- Ba4Sb2SiS11 (Cmc21): r2SCAN+rVV10 D_calc 4.15 g/cm³
- Cs(O2)4 (C2/m): DFT (r2SCAN) D_calc 2.87 g/cm³
- hexagonal strontium nickelate: r2SCAN+U (remark: elastically unstable) D_calc 5.44 g/cm³
- BaNiCrS3 (Cmcm): DFT (r2SCAN) D_calc 4.78 g/cm³